Calculated properties

- (310)-oriented B4 Os4 Pr1 surface (#86): r²SCAN workfunction 4.49 eV
- (103)-oriented Bi1 O4 Te1 Y4 surface (#123): r²SCAN workfunction 3.29 eV
- (01-13)-oriented C1 V2 surface (#164): r²SCAN workfunction 4.05 eV
- (001)-oriented S1 Se2 Zr2 surface (#70): r²SCAN workfunction 4.31 eV
- (110)-oriented Ba2 Pd1 surface (#123): GGA-PBEsol workfunction 2.53 eV
- (100)-oriented As1 Se4 Te1 surface (#12): r2SCAN+D4 workfunction 5.54 eV
- (061)-oriented Be5 Si3 surface (#63): r²SCAN workfunction 4.56 eV
- (01-15)-oriented C2 N1 O1 Ti4 surface (#166): r²SCAN workfunction 3.35 eV
- (30-32)-oriented Dy1 In1 Pt1 surface (#189): r²SCAN workfunction 3.75 eV
- (010)-oriented Al1 Co1 Ga1 surface (#62), nonmagnetic calculation: r²SCAN workfunction 4.73 eV
- (11-22)-oriented C3 Re1 W2 surface (#187): r²SCAN workfunction 4.48 eV
- (111)-oriented B2 Mo2 Ta5 W2 surface (#65): r²SCAN workfunction 4.70 eV
- (100)-oriented Mn4 N3 surface (#139): r²SCAN workfunction 3.51 eV
- (110)-oriented Co2 Cu2 Hf3 Sb4 surface (#115), nonmagnetic calculation: r²SCAN workfunction 3.82 eV
- (311)-oriented Sc2 Zr1 surface (#63): r²SCAN workfunction 3.49 eV
- (01-14)-oriented Bi2 Ca3 Te4 Y3 surface (#164): r2SCAN+rVV10 workfunction 3.08 eV